Calculated properties

With r²SCAN, we obtain for an O atom (bonded to 1 Ga and 3 Zn; 2.81 Å from the defect) at an O vacancy holding one H (charge +1; as H on metal; the missing O was bonded to 1 Ga and 2 Zn; nearest metals Ga at 1.7 Å, Zn at 1.9 Å, Zn at 2.1 Å, Ga at 3.2 Å and Zn at 3.2 Å) in amorphous Ga-Zn oxide (Ga:Zn = 1:5) (remark: such values missed their lab check; a learned potential made the glass) a quadrupole coupling C_Q of ¹⁷O of -3.02 MHz and a field-gradient asymmetry η of 0.43.
Calculations on the reaction [Sc(C2O4)(H2O)5]⁺ + C2O4²⁻ ⇌ [Sc(C2O4)2(H2O)3]⁻ + 2 H2O in aqueous solution (ligand, in any protonation state: oxalate) with r2SCAN-D4/SMD//B3LYP-D4 with 12 explicit outer waters (remark: the same calculation in ωB97M-V/SMD missed its lab check; the method's mean absolute error on like measurements is 2.9 log units) yield a log10 of the binding constant at 25 °C of 6.2.
With HSE, we obtain for aluminum substituting for lanthanum neighboring nitrogen substituting for oxygen in hexagonal lanthanum oxide (charge +2, spin 1/2, on the O site with 4 La at a mean 2.39 Å, about C1 symmetry, nucleus: La with 7 O at 2.39 to 2.75 Å, 5.42 Å from the atom with the most spin) (remark: the isotropic part lacks core polarization) an isotropic ¹³⁹La hyperfine coupling a of 5.09 MHz and an axial ¹³⁹La hyperfine coupling b (A∥ = a + 2b) of 1.22 MHz.
With r2SCAN-D4/SMD//B3LYP-D4, we obtain for the Ti-O bond-breaking step in wet etching of TiO2 (modeled by the Ti(OH)3-OTi(OH)3 cluster) by liquid water (1 M etchant, no further explicit water, hydrolysis) (remark: this method missed its lab check; includes the metal's uptake of water; the metal may hold too few waters; forms with a further bridge, which can be much lower, were left out) a Gibbs energy of the reactant complex relative to the separated reactants (25 °C) of -0.9 kJ/mol, a Gibbs energy of the transition state relative to the separated reactants (Ti-O breaks, 25 °C) of 42.6 kJ/mol and a Gibbs energy of the product complex relative to the separated reactants (25 °C) of 29.5 kJ/mol.
Calculations on an O vacancy holding one H (charge 0; as H on metal; the missing O was bonded to 2 In and 1 Ga; nearest metals Ga at 1.8 Å, In at 2.4 Å, In at 2.5 Å, Ga at 3.1 Å and Zn at 3.2 Å) in amorphous In-Ga-Zn oxide (In:Ga:Zn = 3:1:2) with HSE06 on r2SCAN geometries (remark: not checked against measurements; a learned potential made the glass; it may ionize in a larger cell; this form is never the stable one in HSE06) yield a standard deviation of the whole ESR pattern from In, Ga and H hyperfine splittings of 747.9 mT, a standard deviation of the whole ESR pattern from In, Ga and H hyperfine splittings (without the nucleus that adds most) of 17.4 mT and a participation ratio of the spin (as a share of a cell of about 170 atoms) of 0.024.
With r2SCAN with half a core hole, we obtain for an O atom (of a hydroxyl; neighbours Ga at 1.97 Å (which has 4 O), In at 2.21 Å (6 O), In at 2.42 Å (6 O); H at 0.995 Å; 1.0 Å from the defect) at interstitial H (charge +1; as a hydroxyl; nearest metals Ga at 2.3 Å, In at 2.6 Å, In at 2.6 Å, Ga at 2.7 Å and Ga at 2.7 Å) in amorphous In-Ga oxide (In:Ga = 1:2) (1 eV broadening, energy scale calibrated to ZnO's measured peak) (remark: not checked against measurements; a learned potential made the glass) a peak cross-section of the O K-edge absorption (1st of 2 peaks) of 0.74 Mb and a peak cross-section of the O K-edge absorption (2nd of 2 peaks) of 1.84 Mb.
Calculations on a Zn atom (bonded to 4 O; 3.88 Å from the defect) at interstitial H (charge -1; as H on metal; nearest metals Zn at 1.7 Å, Zn at 1.7 Å, Zn at 2.8 Å, Zn at 3.1 Å and Ga at 3.2 Å) in amorphous Ga-Zn oxide (Ga:Zn = 1:1) with HSE06 on r2SCAN geometries (remark: such values missed their lab check; a learned potential made the glass; usually not the lowest form at this charge) yield a quadrupole coupling C_Q of ⁶⁷Zn of 21.0 MHz.
With optB88-vdW//rev-vdW-DF2, we obtain for adsorbed CH3CCH2 on the Al/Cu-terminated (001) facet of the η2 phase of CuAl (lattice parameters a > c > b) (remark: the same calculation in rev-vdW-DF2 missed its lab check) a formation energy (against CH4(g) and H2(g)) of 2.35 eV.
With r2SCAN+rVV10, we obtain for an N atom (bonded to H and 2 C, and to Ir of the surface; donating an H bond to O) of intact adsorbed HNEt2 on Ir(111) surface with a 1/4 ML (2×2) oxygen overlayer in fcc hollow sites (adsorbed at a surface density of 0.98 × 10¹⁴ per cm²) a bond length N-H of 1.02 Å, a bond length N-C of 1.49 Å, a bond length N-Ir (to the surface) of 2.23 Å, a hydrogen-bond length from H to its acceptor (donated to O) of 2.01 Å and a height above the adsorbate-free surface's top heavy atom of 1.1 Å.
With r2SCAN on HSE06 geometries, we obtain for zirconium substituting for aluminum neighboring zirconium substituting for aluminum in alpha-alumina (R-3c, #167) (charge +1, spin 1/2, about D3 symmetry, nucleus: Al with 6 O at 1.83 to 2.01 Å, 3.51 Å from the atom with the most spin, mean of 6 alike) a quadrupole coupling eQVzz/h of ²⁷Al of -3.57 MHz and a net spin on the atom (in its Voronoi cell) of 0.001 electrons.
With PBEsol on HSE06 geometries, we obtain for aluminum substituting for zirconium neighboring tungsten substituting for hafnium in HfZrO4 (HZO) (Pc, #7) (polar orthorhombic phase, Hf and Zr in alternate (001) planes, charge 0, spin 1/2, about C1 symmetry, nucleus: O with 1 W at 1.97 Å, 1 Hf at 2.19 Å and 1 Zr at 2.26 Å, 1.97 Å from the atom with the most spin) an isotropic ¹⁷O hyperfine coupling a of 2.38 MHz, an axial ¹⁷O hyperfine coupling b (A∥ = a + 2b) of -4.84 MHz, a quadrupole coupling eQVzz/h of ¹⁷O of 2.64 MHz and a net spin on the atom (in its Voronoi cell) of 0.043 electrons.
Calculations on scandium substituting for copper in Cu2O (cuprous oxide) (Pn-3m, #224) with DD-RSH-CAM (remark: this charge state isn't settled) yield a distance from the Sc atom to its nearest neighbour, O (charge +2) of 1.98 Å, a displacement of the Sc atom from the lattice site (charge +2) of 1.27 Å, a distance from the Sc atom to its nearest neighbour, O (charge +1) of 1.98 Å, a displacement of the Sc atom from the lattice site (charge +1) of 1.17 Å, a distance from the Sc atom to its nearest neighbour, O (charge 0) of 1.99 Å and a displacement of the Sc atom from the lattice site (charge 0) of 1.21 Å.